We ran r²SCAN on LaAl2C2 (space group P-3m1, #164) and found that its mean density of states in a window of roughly ±0.2 eV centred on E_F is 0.240 states/eV per atom. We ran PBEsol on the (110) surface of Sr4Mg3Al (space group P4/mmm) (5.7 Å film) and found that its mean density of states in a window of roughly ±0.2 eV centred on E_F is 0.961 states/eV per atom. We ran r2SCAN+D3(BJ)-ATM on ZrCuSn (space group P6_3mc, #186) and found that its mean density of states in a window of roughly ±0.2 eV centred on E_F is 0.409 states/eV per atom. We ran LDA on a two-dimensional crystal of TaMoS3Se (space group Cm, #8) (layer number N = 1) and found that its mean density of states in a window of roughly ±0.2 eV centred on E_F is 0.496 states/eV per atom. We ran rev-vdW-DF2 on the (100) surface of CaRuRhC2 (space group I-4m2) (11.1 Å film) and found that its mean density of states in a window of roughly ±0.2 eV centred on E_F is 0.332 states/eV per atom. We ran HSE06 on MgNi3 (space group P6_3/mmc, #194) and found that its mean density of states in a window of roughly ±0.2 eV centred on E_F is 0.348 states/eV per atom, its degree of spin polarisation around E_F is -50.60 % and its maximum local spin moment is 0.641 μ_B. When the (001) surface of NiCu2Sn4 (space group C2/m) (15.4 Å film) is calculated with BEEF-vdW, the mean density of states in a window of roughly ±0.2 eV centred on E_F is 0.401 states/eV per atom. When the (11-20) SrPd2In surface (space group R-3m, #166) (film 11.5 angstroms in thickness) is calculated with mBEEF, the mean density of states in a window of roughly ±0.2 eV centred on E_F is 0.556 states/eV per atom. When a film with its surfaces parallel to the (0001) planes of Mg2Sc3Pd4 (ca. 9 Å thick, in the ordered crystal's own setting, outermost Sc sites occupied by Hf) is calculated with HSEsol, the mean density of states in a window of roughly ±0.2 eV centred on E_F is 0.666 states/eV per atom. We ran r2SCAN+rVV10 on the (110) CoAgCu surface (space group C2/m, #12) (film 10.1 angstroms in thickness) and found that its mean density of states in a window of roughly ±0.2 eV centred on E_F is 0.472 states/eV per atom, its degree of spin polarisation around E_F is -42.49 % and its maximum local spin moment is 2.066 μ_B. We ran BEEF-vdW on the (110) LaTa2Fe3 surface (space group P4/mmm, #123) (film 10.7 angstroms in thickness) and found that its mean density of states in a window of roughly ±0.2 eV centred on E_F is 1.117 states/eV per atom, its degree of spin polarisation around E_F is -35.48 % and its maximum local spin moment is 1.792 μ_B. We ran vdW-DF3-opt1 on the (11-20) C40 TaGe2 surface (film 4.1 angstroms in thickness) (remark: doubtful) and found that its mean density of states in a window of roughly ±0.2 eV centred on E_F is 0.549 states/eV per atom. We ran HSE03 on the (100) Zr2Co2Au surface (space group P4/mbm, #127) (film 3.4 angstroms in thickness) and found that its mean density of states in a window of roughly ±0.2 eV centred on E_F is 0.508 states/eV per atom, its degree of spin polarisation around E_F is 20.68 % and its maximum local spin moment is 1.710 μ_B. We ran r²SCAN on tetragonal WB and found that its mean density of states in a window of roughly ±0.2 eV centred on E_F is 0.289 states/eV per atom. When the (110) BaSr4Ca8 surface (space group C2/m, #12) (film 10.3 angstroms in thickness) is calculated with r2SCAN+SOC, the mean density of states in a window of roughly ±0.2 eV centred on E_F is 1.318 states/eV per atom. We ran WC on AuZn2Ga (space group P4/mmm, #123) and found that its mean density of states in a window of roughly ±0.2 eV centred on E_F is 0.262 states/eV per atom and its average band velocity magnitude at E_F is 10.14 10⁵ m/s. We ran HSE06 on Sr2Ag2In (space group P4/mbm, #127) and found that its mean density of states in a window of roughly ±0.2 eV centred on E_F is 0.448 states/eV per atom. We ran PBEsol on the (100) VRhAs surface (space group Pnma, #62) (film 9.1 angstroms in thickness) and found that its mean density of states in a window of roughly ±0.2 eV centred on E_F is 0.739 states/eV per atom and its maximum local spin moment is 0.000 μ_B. When NbPtS2Se2 (space group Pm, #6) is calculated with PBEsol, the mean density of states in a window of roughly ±0.2 eV centred on E_F is 0.518 states/eV per atom. When the (110) V4CrCo surface (space group P4/mmm, #123) (film 4.1 angstroms in thickness) is calculated with r²SCAN, the mean density of states in a window of roughly ±0.2 eV centred on E_F is 1.652 states/eV per atom. When CaPd2SiP (space group I4mm, #107) is calculated with HSE06, the mean density of states in a window of roughly ±0.2 eV centred on E_F is 0.318 states/eV per atom. When the (10-10) Sc6PtTe2 surface (space group P-62m, #189) (film 6.7 angstroms in thickness) is calculated with r²SCAN, the mean density of states in a window of roughly ±0.2 eV centred on E_F is 1.189 states/eV per atom. When the (100) Ti2Pt2In surface (space group P4/mbm, #127) (film 7.4 angstroms in thickness) is calculated with vdW-DF-C09, the mean density of states in a window of roughly ±0.2 eV centred on E_F is 1.005 states/eV per atom. We ran HSE06 on the (110) Ta2Ru3IrAl2 surface (space group P4mm, #99) (film 10.8 angstroms in thickness) and found that its mean density of states in a window of roughly ±0.2 eV centred on E_F is 0.254 states/eV per atom. We ran HSE06 on V5W4Cr (space group P4/mmm, #123) and found that its mean density of states in a window of roughly ±0.2 eV centred on E_F is 0.719 states/eV per atom. When a (110) film of Zr3RuO (about 9 Å thick (on the ordered crystal's own axes)) is calculated with LDA, the mean density of states in a window of roughly ±0.2 eV centred on E_F is 0.779 states/eV per atom. We ran r2SCAN+SOC on the (100) surface of Ag2CuSbSe4 (space group I-42m) (14.3 Å film) and found that its mean density of states in a window of roughly ±0.2 eV centred on E_F is 0.390 states/eV per atom. When the (100) NdCuGa3 surface (space group I4mm, #107) (film 4.2 angstroms in thickness) is calculated with PBEsol (remark: doubtful), the mean density of states in a window of roughly ±0.2 eV centred on E_F is 1.568 states/eV per atom. When Mg4MnPd5 (space group P4/mmm, #123) is calculated with r²SCAN (remark: not the ground state; doubtful), the mean density of states in a window of roughly ±0.2 eV centred on E_F is 0.304 states/eV per atom. We ran HSE06 on the (110) BaSr4Ca surface (space group P4/mmm, #123) (film 10.0 angstroms in thickness) (remark: doubtful: the cells may differ in a second way, such as a distortion that only some of them made, so their differences needn't come from the stated change) and found that its mean density of states in a window of roughly ±0.2 eV centred on E_F is 1.249 states/eV per atom. We ran r²SCAN on the (100) RhPd3 surface (space group I4/mmm, #139) (film 5.8 angstroms in thickness) and found that its mean density of states in a window of roughly ±0.2 eV centred on E_F is 1.255 states/eV per atom, its degree of spin polarisation around E_F is -35.77 % and its maximum local spin moment is 1.274 μ_B. When the (010) TaNi4Ga surface (space group C2/m, #12) (film 15.5 angstroms in thickness) is calculated with HSEsol, the mean density of states in a window of roughly ±0.2 eV centred on E_F is 0.411 states/eV per atom.